First-principles data

InAlO3 (R32, No. 155), Cd_{In} center, 1 in 8 by PBEsol -> unit-cell parameter a 5.202 Å, c-axis length 13.60 Å, doped-site bond distance d_avg, averaged over the 6 nearest neighbours 2.268 Å, ΔV_atom/V_atom 0.362 %
ordered Ge0.5Si0.5O2 (I-4, No. 82), In_{Si} center, under +2.25% of biaxial strain in the (001) plane, 1 in 4 by PBE -> unit-cell parameter a 5.161 Å, c-axis length 7.741 Å, doped-site bond distance d_avg, averaged over the 4 nearest neighbours 2.035 Å